With r²SCAN+DMFT on the frontier bands at 600 K, paramagnetic, we obtain for Ruddlesden–Popper Sr3V2O7 (bands: r2scan, kelvin: 600) a paramagnet's lasting local moment along one axis by DMFT on the frontier bands of 1 μB.